DFT results

mBEEF gives the v<sub>Pd</sub><sup>0</sup> defect in orthorhombic Cs<sub>2</sub>PdH<sub>2</sub> (Pnnm) (vs. pure elements, 30 atoms/cell) (remark: doubtful: it includes the strain energy of another functional's geometry) an energy of formation of 0.97 eV.

vdW-DF3-opt1 predicts that the O<sub>i</sub><sup>0</sup> defect in cubic Hf<sub>4</sub>O (Pm-3m) (40-atom supercell, Hf-rich conditions) (remark: doubtful: it includes the strain energy of another functional's geometry) has an energy of formation of 0.37 eV.

HSE06 predicts that the v<sub>Sc</sub><sup>0</sup> defect in monoclinic Sc<sub>2</sub>Au<sub>2</sub>Zn<sub>3</sub> (C2/m) (vs. pure elements, 28 atoms/cell) (remark: doubtful: it includes the strain energy of another functional's geometry) has an energy of formation of 2.84 eV.

PBEsol predicts that the v<sub>In</sub><sup>0</sup> defect (site 2 of 6) in triclinic In<sub>6</sub>Al<sub>2</sub>P<sub>5</sub>As<sub>3</sub> (P1) (vs. pure elements, 32 atoms/cell) (remark: doubtful) has an energy of formation of 3.71 eV.

r2SCAN+rVV10 gives the Va<sub>F</sub><sup>0</sup> defect in tetragonal K<sub>2</sub>VFCl<sub>4</sub> (P4/mmm) (vs. pure elements, 32 atoms/cell) (remark: doubtful: it includes the strain energy of another functional's geometry) an energy of formation of 4.96 eV.

PET-OMat-S (machine-learned potential) gives the Ag<sub>Sn</sub><sup>0</sup> defect (site 2 of 3) in tetragonal La<sub>2</sub>AgAu<sub>3</sub>Sn<sub>4</sub> (P-4m2) (vs. pure elements, 30 atoms/cell) an energy of formation of 0.37 eV.

r²SCAN gives a neutral As vacancy (site 3 of 3) in La2MnPt3As4 (P-4m2) (30-atom cell, from the pure elements) (remark: not the ground state) an energy of formation of 2.44 eV.

r2SCAN+rVV10 predicts that the v<sub>Pd</sub><sup>0</sup> defect in tetragonal Ti<sub>4</sub>Fe<sub>3</sub>Pd (P4/mmm) (vs. pure elements, 32 atoms/cell) (remark: doubtful: it includes the strain energy of another functional's geometry) has an energy of formation of 2.28 eV.